{"formula": "ordered Hf0.5Ti0.5Au", "sg": "C2/m", "xc": "PBEsol+SOC", "density of states within about 0.4 eV of the Fermi energy [states/eV per atom]": 0.870, "largest atomic spin magnetic moment [μ_B]": 0.888, "maximum absolute m_orb over all atomic sites [μ_B]": 0.008}
{"formula": "Au1 Pd5 Sr8", "sg": "I-4", "case": "Ag incorporated on the Pd sublattice (Ag_Pd) (site 1 of 2), 10% Ag-doped", "xc": "vdW-DF-cx", "density of states within about 0.4 eV of the Fermi energy [states/eV per atom]": 0.487}
{"formula": "Ge2STe", "sg": "Pmc21", "case": "Ga substituting for Ge (next to 1 S), 1 in 16", "xc": "rVV10", "substitution energy E_sub [eV]": 0.1}
{"formula": "CaLa5", "sg": "P4/mmm", "case": "Hf substituting for Ca, 1 in 4", "xc": "DFT-r2SCAN", "lattice parameter a [Å]": 3.806, "c lattice constant [Å]": 15.21, "average distance from the dopant site to its 12 nearest neighbors [Å]": 3.584, "relative variation of the volume per atom [%]": -3.659}
{"formula": "B2 Ti1 W1", "sg": "Amm2", "xc": "DFT-HSE06", "remark": "doubtful: it includes the strain energy of another functional's geometry", "heat of formation [eV per atom]": -0.9}
{"formula": "Cl3 F1 Rb2 V1", "sg": "Immm", "case": "(1 0 0) facet, slab thickness = 4.2 Å", "xc": "AM05", "remark": "not the ground state", "electron affinity (EA) [eV]": 2.1}
{"formula": "F4 In2 Pb1", "sg": "I4/mmm", "case": "free-standing 2D crystal, 4L", "xc": "LDA (VWN)", "theoretical electronic band gap [eV]": 1.1}
{"formula": "ZrTa2C", "sg": "Cmmm", "case": "(100) surface, 7.2 Å film", "xc": "MGGAC", "density of states within about 0.2 eV of the Fermi energy [states/eV per atom]": 0.761}
{"formula": "As1 Ga2 In1 P2", "sg": "Pmm2", "xc": "DFT-r2SCAN", "lattice parameter a [Å]": 3.996, "b [Å]": 4.004, "c lattice constant [Å]": 17.12, "crystal density [g/cc]": 4.744, "mean nearest-neighbour (NN) spacing [Å]": 2.424, "average distance between Ga and its 4 nearest neighbours [Å]": 2.414}
{"formula": "Ag1 S1 Se1 Y1", "sg": "Cmm2", "case": "neutral Y vacancy (V_Y) (next to 4 S and 2 Se), 32-atom cell, μi = μi(pure element)", "xc": "DFT-HSE06", "remark": "doubtful: it includes the strain energy of another functional's geometry", "formation energy [eV]": 9.1}
{"formula": "W2CoPt", "sg": "I4/mmm", "case": "(100) surface, 3.8 Å film", "xc": "DFT-r2SCAN", "E_vac − EF [eV]": 4.6}
{"formula": "SrCa3Mg", "sg": "Pm-3m", "case": "Sc substituting for Sr, 1 in 6", "xc": "PET-OMat-S (machine-learned potential)", "substitution energy E_sub [eV]": 0.4}